{"compound": "Ti4VGe3", "space_group": "I4/mcm", "system": "(001) surface", "method": "r²SCAN", "γ_surf [J/m2]": 1.84}
{"compound": "CaSbO2Cl (100) surface", "space_group": "No. 11", "method": "r2SCAN+rVV10", "γ_surf [J/m2]": 0.42}
{"compound": "Zr3Te4 (201) surface", "space_group": "No. 65", "method": "r²SCAN", "remark": "perhaps lowered by a distortion", "γ_surf [J/m2]": 0.36}
{"compound": "Na2MgBr4 (201) surface", "space_group": "No. 65", "method": "r²SCAN", "γ_surf [J/m2]": 0.15}
{"compound": "Nb4GaC2", "space_group": "Cmcm", "system": "(023) surface", "method": "r²SCAN", "γ_surf [J/m2]": 2.40}
{"compound": "GdHg3 (21-30) surface", "space_group": "No. 194", "method": "r²SCAN", "γ_surf [J/m2]": 0.73}
{"compound": "RaSbO2Br", "space_group": "Cmcm", "system": "(131) surface", "method": "r2SCAN+rVV10", "γ_surf [J/m2]": 0.51}
{"compound": "TiVN (001) surface", "space_group": "No. 129", "method": "r²SCAN", "γ_surf [J/m2]": 1.84}
{"compound": "LiAlTe2 (101) surface", "space_group": "No. 122", "method": "r2SCAN+rVV10", "γ_surf [J/m2]": 0.50}
{"compound": "CaMg2N2 (10-11) surface", "space_group": "No. 164", "method": "r²SCAN", "γ_surf [J/m2]": 1.04}
{"compound": "MnPt7", "space_group": "Fm-3m", "system": "(211) surface", "method": "r²SCAN", "γ_surf [J/m2]": 1.99}
{"compound": "Cu2MnSiSe4", "space_group": "Pmn21", "system": "(110) surface", "method": "r²SCAN", "γ_surf [J/m2]": 0.27}
{"compound": "RbNaPbO3", "space_group": "C2/c", "system": "(11-1) surface", "method": "r²SCAN", "γ_surf [J/m2]": 0.56}
{"compound": "V5Pt", "space_group": "C2/m", "system": "(111) surface", "method": "r²SCAN", "γ_surf [J/m2]": 2.97}
{"compound": "BaTe3", "space_group": "P-421m", "system": "(210) surface", "method": "r²SCAN", "γ_surf [J/m2]": 0.34}
{"compound": "Sr4PbO6", "space_group": "R-3c", "system": "(10-11) surface", "method": "r²SCAN", "γ_surf [J/m2]": 0.95}
{"compound": "Nb6Sn5 (103) surface", "space_group": "No. 71", "method": "r²SCAN", "γ_surf [J/m2]": 1.54}
{"compound": "MoZn7 (100) surface", "space_group": "No. 225", "method": "r²SCAN", "γ_surf [J/m2]": 1.24}
{"compound": "Mn2Co3Al (11-20) surface", "space_group": "No. 164", "method": "r²SCAN", "γ_surf [J/m2]": 2.35}
{"compound": "C6F8 (012) surface", "space_group": "No. 14", "method": "r2SCAN+D4", "γ_surf [J/m2]": 0.10}
{"compound": "SrLaMgRuO6 (111) surface", "space_group": "No. 7", "method": "r²SCAN", "γ_surf [J/m2]": 1.41}
{"compound": "Zr3TiO", "space_group": "Pm-3m", "system": "(100) surface", "method": "r²SCAN", "γ_surf [J/m2]": 1.63}
{"compound": "ordered Hg0.25Zn0.75Te (230) surface", "space_group": "No. 31", "method": "r²SCAN", "γ_surf [J/m2]": 0.22}
{"compound": "CdSnP2 chalcopyrite (103) surface", "method": "r²SCAN", "γ_surf [J/m2]": 0.73}